Cd2GeSiSr2 (P4mm, tetragonal), at the lattice parameters of Sr2Mg2SiGe; r2SCAN meta-GGA; average nearest-neighbor distance ⟨d_NN⟩: 2.993 angstrom; average Cd-site bond length (4 nearest neighbors): 2.851 angstrom
Mo3V5 (P4/mmm, tetragonal), at the lattice parameters of Ta5Mo3; r2SCAN meta-GGA; average nearest-neighbor distance ⟨d_NN⟩: 2.763 angstrom; mean distance between the V site and its first-shell neighbors: 2.974 angstrom
TiZrO4 (Pmc21), on the lattice of TiGeO4; r2SCAN meta-GGA; average nearest-neighbor distance ⟨d_NN⟩: 1.905 angstrom; average Zr-site bond length (5 nearest neighbors): 2.034 angstrom
NbO6SnTa (Cm, monoclinic), +1% (001) biaxial strain, out-of-plane dimension fixed; HSE06 hybrid DFT; average nearest-neighbor distance ⟨d_NN⟩: 1.901 angstrom
B4P3Sb (Amm2, orthorhombic), uniaxial [001] strain of +1.5%, laterally clamped; r2SCAN meta-GGA; average nearest-neighbor distance ⟨d_NN⟩: 2.001 angstrom; shortest Sb–X distance (X in the first shell): 2.160 angstrom; longest Sb–X distance (X = first-shell neighbor): 2.200 angstrom
Al3CoCuNi (P3m1, trigonal), +1.6% (11-20) biaxial strain, out-of-plane dimension fixed; r2SCAN meta-GGA; average nearest-neighbor distance ⟨d_NN⟩: 2.481 angstrom; shortest Co–X distance (X in the first shell): 2.496 angstrom; longest Co–X distance (X = first-shell neighbor): 2.906 angstrom
MnSnZn (P4/nmm, tetragonal), at the lattice parameters of MgMnSn; r2SCAN meta-GGA; average nearest-neighbor distance ⟨d_NN⟩: 2.881 angstrom; average Zn-site bond length (9 nearest neighbors): 2.948 angstrom
Al4Mo (I4/m, tetragonal), at the lattice parameters of CoAl4; r2SCAN meta-GGA; average nearest-neighbor distance ⟨d_NN⟩: 2.646 angstrom; average Mo-site bond length (12 nearest neighbors): 2.687 angstrom
CuBC4N4 (P-43m), -4.5% uniaxial strain along [001], other dimensions held; r2SCAN meta-GGA; average nearest-neighbor distance ⟨d_NN⟩: 1.263 angstrom; shortest B–X distance (X in the first shell): 1.563 angstrom; longest B–X distance (X = first-shell neighbor): 1.563 angstrom
SrCuPb (I41md), on the lattice of SrCuGe; r2SCAN meta-GGA; average nearest-neighbor distance ⟨d_NN⟩: 2.718 angstrom; average Pb-site bond length (3 nearest neighbors): 2.469 angstrom
HfI6V (C2/m, monoclinic), +1.5% (0001) biaxial strain, out-of-plane dimension fixed; r2SCAN+D3(BJ); average nearest-neighbor distance ⟨d_NN⟩: 2.832 angstrom; shortest Hf–X distance (X in the first shell): 2.844 angstrom; longest Hf–X distance (X = first-shell neighbor): 2.844 angstrom
NbRuIrMo (Pmmm), on the lattice of NbRuIrCo; r2SCAN meta-GGA; average nearest-neighbor distance ⟨d_NN⟩: 2.671 angstrom; average Mo-site bond length (12 nearest neighbors): 2.689 angstrom